First-principles data

Task: estimate the DFT (r2SCAN) result for a (21̄1̄2)-oriented surface of CaBiRuO₆ (P3̄1c) (O termination above half a plane of CaO₂ and O).
Answer: mean tensile surface stress (τ_11 + τ_22)/2 0.4 N/m

Q: What does DFT (r2SCAN) give for a (101)-oriented surface of TbIrSi (Pnma) (Tb₂Si termination above Ir)?
A: The mean tensile surface stress (τ_11 + τ_22)/2 is 1.5 N/m.

Q: What does DFT (r2SCAN) give for a (100)-oriented surface of SrCu₂(SeO₃)₂Cl₂ (P2₁) (O termination above SrSeCl)?
A: The mean tensile surface stress (τ_11 + τ_22)/2 is 0.0 N/m.

Q: What does DFT (r2SCAN) give for a (0001)-oriented surface of TiPo (P6₃/mmc) (half a plane of Po termination above Ti)?
A: The mean tensile surface stress (τ_11 + τ_22)/2 is -0.2 N/m.